Calculated properties

| crystal | symmetry | system | functional | result | experiment |
|---|---|---|---|---|---|
| chalcopyrite ZnSiP2 | I-42d | -1% uniaxial strain along [110] | HSE06 | calculated minimum direct band gap 2.078 eV; strain energy 0.923 meV/atom; uniaxial normal stress (compression negative) -1.499 GPa | unstrained ZnSiP2 (I-42d): smallest direct gap 3.03 eV (80 K, thermoreflection) |
| BaNiO3 | P63mc | - | r2SCANh | calculated minimum direct band gap 2.755 eV | - |